Computed values

Formula; System; Functional; Remark; Peak cross-section of the O K-edge absorption (1st of 3 peaks) [Mb]; Peak cross-section of the O K-edge absorption (2nd of 3 peaks) [Mb]; Peak cross-section of the O K-edge absorption (3rd of 3 peaks) [Mb]
amorphous InGaZnO4 quenched at 270 K/ps; O atom (neighbours Zn at 1.99 Å (which has 4 O), In at 2.03 Å (4 O), In at 2.09 Å (6 O)), defect-free, melt-quenched sample 7, broadened by 1 eV, energy scale aligned to the experimental peak of ZnO; r2SCAN with a full core hole; "not checked against measurements; a learned potential made the glass"; 0.73; 0.99; 0.76